DFT results

Li4NF in I41/a by GGA-PBE => electron effective mass 0.49 mₑ
MgCdZnS3 in #36 by GGA-PBE => electron effective mass 0.20 mₑ
BeZn2F6 in #21 by GLLB-SC => electron effective mass 0.84 mₑ
Cs2CdHgF6 in #225 by r²SCAN => electron effective mass 0.43 mₑ